Computed values

optPBE-vdW gives a (10-11)-oriented surface of Co4Pd (R-3m) (4.4 Å slab) (remark: doubtful: it includes the strain energy of another functional's geometry) a surface energy of 2.18 J/m².
PBEsol predicts that Li4CuNBr2 (Immm) has a bulk modulus of 37 GPa.
Measurements on undoped CuGaS2 (I-42d) find a band gap of 2.4 eV. HLE17 predicts that Re at the Ga position (Re_{Ga}) in chalcopyrite CuGaS2 (1 out of 8) has a calculated widest gap near the Fermi level of 0.807 eV and a calculated gap between filled and empty levels of 0.807 eV.
PBEsol gives a (1 0 0)-oriented surface of BaCdBiF (P4/nmm) (9.3 Å slab) an electron affinity of 2.47 eV.
r2SCAN predicts that a (0 1 0)-oriented surface of BeZnTe2 (Pmc2_1) (14.3 Å slab) has an ionization energy of 5.33 eV.
r2SCAN gives Y2HfPt3Si4 (P-4m2) a lattice constant a of 4.135 Å and a lattice constant c of 10.56 Å.
HSE12s predicts that V7Al (R-3m) has a density of states within about 0.4 eV of the Fermi level of 0.913 states/eV per atom.
In the lab, undoped KTaO3 (perovskite, Pm-3m) shows a band gap of 3.6 eV. PBE0 gives Se at the O position (Se_{O}) in KTaO3 (Pm-3m) (1 out of 24) a calculated widest gap near the Fermi level of 3.423 eV and a calculated gap between filled and empty levels of 3.423 eV.
LDA predicts that a neutral Mo-on-Te antisite (site 3 of 3) in Mo2STe3 (P-6m2) (36-atom cell) (remark: doubtful) has a net spin moment of the cell of 0.366 μB and a largest spin moment on one atom of 0.179 μB.
vdW-DF2 gives neutral Pd on the Ni site (Pd_{Ni}) in CoPdNiSi6 (P3m1) (periodic cell with 36 atoms) a density of states within about 0.4 eV of the Fermi level of 0.208 states/eV per atom.
N12 gives Ir at the Ta position (Ir_{Ta}) in α-Ta2C (5.56% Ir doping) a density of states within about 0.4 eV of the Fermi level of 0.336 states/eV per atom.
vdW-DF2 predicts that Ag6Au2Al (Immm) has a density of states within about 0.4 eV of the Fermi level of 0.300 states/eV per atom and an energy of mixing from Ag8Al and Au8Al in the I4/mmm structure of -37.78 meV/atom.